First-principles data

transition-state theory on optB88-vdW//r2SCAN+rVV10 run on hydroxylated m-ZrO2(-111), bridging OH coverage 4.5 nm⁻², reaction OH* + BuSH → SBu* + H2O (BuSH = butanethiol), 1.33 nm² surface unit cell, gas-phase pressure of 10 Pa (remark: r2SCAN+rVV10 missed its lab check on sticking probabilities; no saddle was found) finished: log10 of the reaction probability per collision (250 °C) = -0.5
DFT (r2SCAN) run on α-Al2O3 (R-3c), gold interstitial (Au_{i}), net spin moment: 0 μB for charge +1, 1 μB for charge 0, metastable defect configuration for charge 0 (remark: one charge is never the lowest (negative U); it has rearranged away from the named sites; from an extrapolated curve; such barriers missed their lab check, and real ones can be far lower) finished: classical capture barrier from the configuration-coordinate curves (electron capture at charge +1) = 0.08 eV, Marcus capture barrier (electron capture at charge +1) = 0.11 eV
ωB97M-V//ωB97X-D3(BJ) run on gas-phase dissociative ionization e⁻ + OsCp2 → OsCp + Cp⁺ + 2 e⁻ (remark: not checked against measurements; a structure keeps a stray imaginary mode) finished: thermochemical threshold energy at 0 K = 15.11 eV
binary-encounter-Bethe (BEB) theory on Hartree-Fock orbitals with an ωB97M-V threshold run on gaseous In(SiMe3)Cl2, name: dichloro(trimethylsilyl)indium (remark: not checked against measurements) finished: electron-impact ionization rate coefficient (Maxwellian electrons, kT = 2 eV) = 4.3e-16 m³/s, electron-impact ionization rate coefficient (Maxwellian electrons, kT = 3 eV) = 3.9e-15 m³/s, electron-impact ionization rate coefficient (Maxwellian electrons, kT = 5 eV) = 2.7e-14 m³/s, electron-impact ionization rate coefficient (Maxwellian electrons, kT = 10 eV) = 1.5e-13 m³/s
r2SCAN+rVV10 run on β-Si3N4 (0001) surface without adsorbates, C atom (bonded to 3 H and N; 2.0 Å above the adsorbate-free surface's top heavy atom) of intact adsorbed SiMe3(NMe2), adsorbate coverage of 0.67 per nm² (remark: the surface is metastable, as it has a lower form; at best metastable, as a reacted form is lower) finished: bond length C-H = 1.09 Å, bond length C-N = 1.51 Å
ωB97M-V//r2SCAN+rVV10 run on non-crystalline TiO2 with 4.1 surface OH groups per square nanometer, reaction O-H* + MoO2Br2 → O-MoOBr2(OH)*, 1.46 nm² of surface per supercell (remark: not checked against measurements; one patch of a glass that a learned potential made) finished: reaction energy (from the separated reactants to the adsorbed products) = -1.15 eV
HSE06 ΔSCF run on SiO2-on-silicon system with (001) substrate orientation, added As atom (bonded to 3 O at 1.75 to 1.80 Å; 3.0 Å into the amorphous SiO2 from the interface) at a Si dangling bond (backed by three O) with As in place of the Si (charge 0; 3.0 Å into the amorphous SiO2 from the interface) in a stack (remark: atoms' shifts narrowly missed their lab check; one small model of the interface) finished: difference of the As 3d binding energy from that of gaseous AsH3 (the solid's counted from the valence band maximum of Si, and the gas's from the vacuum level) = -4.39 eV
HSE06 ΔSCF run on amorphous La2O3 film on amorphous HfO2, mean line of the regular O atoms inside the amorphous HfO2 in a stack (remark: one small model of the interface; includes this model's interface dipole) finished: core-level O 1s binding energy (from the valence band maximum of amorphous La2O3, calibrated to one measured line) = 528.20 eV